DFT results

HSE03 gives a nanosheet of ordered Hf0.5Zr0.5SSe (biaxially strained in plane by -2%) a calculated electronic band gap of 0.88 eV. LDA gives a nanosheet of ordered H2Mg0.5Cd0.5O2 (biaxially strained in plane by +4%) a calculated electronic band gap of 2.55 eV.